Calculations on the reaction Cl* + H* → HCl(g) (recombinative desorption) at two neighbouring rebonded atoms at a step's foot (Si-Cl and Si-H) on Si(001)-(2×1):H surface with SB steps of the rebonded type, bare only at the reaction site (4.73 nm² simulation cell) with RPBE//r²SCAN+rVV10 (remark: not checked against measurements) yield a reaction energy (to the separated products) of 2.77 eV.
Calculations on the reaction OH* + H* → H2O(g) (recombinative desorption) at two neighbouring top atoms (In-OH and In-H) on (0001) surface of InN, hydrogen-terminated away from the reaction site (H-covered to 0.75 monolayer, 1.30 nm² periodic surface cell) with r²SCAN+rVV10 (remark: not checked against measurements; a structure isn't fully relaxed; its electronic state is in doubt; the surface rearranged as it relaxed) yield a reaction energy (to the adsorbed products, before desorption) of 0.43 eV and a desorption energy of the gaseous product of 1.02 eV.